K2BrCl (P4/mmm) was studied in DFT (PBEsol), where its average electronic part of the relative permittivity equals 2.496, its directionally averaged long-wavelength refractive index equals 1.580 and its double refraction (ne − no) equals -0.003.

nickel(III) oxide (R-3c) was studied in AM05, where its electronic DOS g(EF) equals 0.807 states/eV per atom and its largest atomic spin magnetic moment equals 0.000 μ_B.

Within rSCAN, Ta on the Lu site (Ta_Lu) in LuGa3 (Pm-3m) (Ta doping level: 12.5%) (remark: doubtful: the k-mesh, or the interpolation on it, may be too coarse) is found to have an electronic DOS in a window of about ±0.4 eV centered on the Fermi energy of 0.280 states/eV per atom.

Within PBE+D3(BJ), a sheet of HfVS4 (P2/c) (1 layer) is found to have an electronic DOS in a window of about ±0.2 eV centered on the Fermi energy of 0.370 states/eV per atom, a spin polarisation near the Fermi level of 94.13 % and a largest atomic spin magnetic moment of 1.017 μ_B.

A freestanding sheet of Ta2PdS6 (C2/m) (2-layer) was studied in DFT (LDA), where its work function equals 5.80 eV.

In the lab, S (orthorhombic, Fddd) shows a band gap of 2.6 eV. sulfur (P3121) was studied in DFT (LDA), where its calculated electronic band gap equals 1.64 eV.

Within DFT (PBEsol), a (010)-oriented surface of BaSrRh4Ge4 (C2/m) (6.3 Å thick) is found to have a calculated electronic band gap of 0.00 eV.

Within r2SCAN+rVV10, Al2PAs (P3m1) is found to have a calculated max. energy gap near EF of 1.628 eV and a calculated energy of the lowest unoccupied state relative to the highest occupied state of 1.628 eV.

Within DFT (r2SCAN), the (110) surface of zinc-blende AlP (F-43m) (3.9 Å film) is found to have an ionisation energy of 6.30 eV.

Sb on the As site (Sb_As) (site 2 of 2) in Ta4As3P (C2) (site fraction 1/12) was studied in r2SCAN+D3(BJ)-ATM, where its ΔE_sub equals 1.83 eV.

Within DFT (PBEsol), P substituting for Si (site 3 of 8) in SnGeSi4 (Cm) (1 in 24) is found to have a ΔE_sub of 0.09 eV.

Within DFT (PBEsol), a neutral vacant Si site (Va_Si) (site 4 of 5) in Si5C4Ge (Cm) (supercell size: 30 atoms) is found to have an electronic DOS in a window of about ±0.4 eV centered on the Fermi energy of 0.071 states/eV per atom.

A (100)-oriented surface of SrAg2AlSb (I4mm) (4.4 Å thick) was studied in DFT (PBE), where its calculated electronic band gap equals 0.00 eV.

A (100)-oriented surface of CdZn2S2Se (Imm2) (6.0 Å thick) was studied in revPBE (remark: doubtful: it includes the strain energy of another functional's geometry), where its surface formation energy equals 0.37 J m⁻².

Within DFT (PBE), a neutral Y-on-Al antisite (Y_Al) in yttrium orthoaluminate (R32) (pure-element reservoirs, 40-atom supercell) (remark: doubtful: it includes the strain energy of another functional's geometry) is found to have a formation energy E_f of -1.40 eV.

Si on the Co site (Si_Co) in nickel cobalt sulfide (I41/amd) (site fraction 1/8) was studied in DFT (r2SCAN), where its electronic DOS in a window of about ±0.4 eV centered on the Fermi energy equals 0.527 states/eV per atom.

A neutral Al-on-In antisite in In2AlN3 (Imm2) (30-atom cell, from the pure elements) was studied in DFT (PBEsol), where its formation energy E_f equals -2.69 eV.

Ag3Ir (Pm-3m) was studied in DFT (PBE), where its electronic DOS in a window of about ±0.4 eV centered on the Fermi energy equals 0.780 states/eV per atom, its intraband plasma frequency ωp (isotropic average) equals 5.505 eV, its ρ0λ averaged over transport directions equals 8.771 10⁻¹⁶ Ω m² and its ΔE_mix vs. Fm-3m Ir and Fm-3m Ag equals 411.3 meV per atom.

Within HSE06@PBE, a (010)-oriented surface of SnGe2SeTe2 (Cm) (8.3 Å thick) is found to have an ionisation energy of 4.85 eV.

Within PBE+D3(BJ), a freestanding sheet of Fe4SeTe3 (Amm2) (1 monolayer) is found to have a largest atomic spin magnetic moment of 1.933 μ_B.

Within DFT (PBE), a (100)-oriented surface of LiCuS2 (Pnnm) (8.8 Å thick) is found to have a calculated minimum direct band gap of 0.985 eV.

Within WC, a (100)-cut slab of SnSiO4 (about 9 Å thick, orientation given in the ordered crystal's axes, with sulfur in place of the outermost oxygen) is found to have a work function of 6.01 eV.

As measured, PtNi3 (Pm-3m) has a saturation moment per atom of 0.415 μB (Cu3Au type, 0 K, ordered state). Within DFT (r2SCAN), Cu3Au-type PtNi3 is found to have a magnetic moment of 0.73 Bohr magnetons per atom.

L12 Ni3Pd was studied in PET-OMat-S (machine-learned potential), where its B0 equals 188 GPa.